First-principles data

| Crystal | Symmetry | Functional | Remark | net spin moment [μB/atom] |
|---|---|---|---|---|
| Ge$_3$SiTi$_2$ | Pmma, orthorhombic | DFT (PBEsol) | - | 0.00 |
| B$_6$Ni$_{21}$U$_2$ | Fm$\bar{3}$m, cubic | DFT (r2SCAN) | the magnetic order is undecided | 0.03 |
| Nd2Hg7 | P-3m1 | DFT (r2SCAN) | 4f moments left out | 0.00 |
| Hf$_3$Ni$_2$Si$_3$ | Cmcm, orthorhombic | DFT (r2SCAN) | - | 0.00 |
| hcp Sc | P63/mmc | DFT (r2SCAN) | - | 0.68 |
| Ti5Si4 | Pnma | DFT (PBEsol) | - | 0.00 |
| HfMg$_6$S$_8$ | Fm$\bar{3}$m, cubic | DFT (r2SCAN) | - | 0.00 |
| Ba$_9$O$_{24}$Si$_6$Y$_2$ | R$\bar{3}$, rhombohedral | r²SCAN+rVV10 | - | 0.00 |
| MoN$_6$Ti$_5$ | P6$_3$/mmc, hexagonal | DFT (r2SCAN) | - | 0.00 |
| CuC$_3$N$_7$H$_4$ | P$\bar{1}$, triclinic | r²SCAN+rVV10 | - | 0.00 |
| B$_6$CrO$_{18}$ScSr$_6$ | R$\bar{3}$, rhombohedral | hybrid DFT (HSE06) | the magnetic order is undecided | 0.09 |
| GaInRh$_2$ | P4/mmm, tetragonal | DFT (PBEsol) | - | 0.00 |